Calculated properties

Calculations on the point defect Si_Au× (4-fold site) in Y₃Au₄Si₄ (Immm) (relative to the pure elements, supercell of 33 atoms) with r²SCAN yield a defect formation energy of 1.08 eV.
Calculations on a neutral Sr vacancy in SrAg3Ga2 (P6/mmm) (36-atom cell, from the pure elements) with r²SCAN yield a defect formation energy of 2.17 eV.
With PET-OMat-S+D3(BJ) (machine-learned potential), we obtain for the point defect Vac_Te× (next to 1 Bi and 2 Sb) in Bi₃SbS₂Te₄ (P1) (relative to the pure elements, supercell of 30 atoms) a defect formation energy of 1.64 eV.
Calculations on the point defect Vac_Mg× in MgPd₂Cu (P4/mmm) (relative to the pure elements, supercell of 32 atoms) with GGA-PBEsol yield a defect formation energy of 2.64 eV.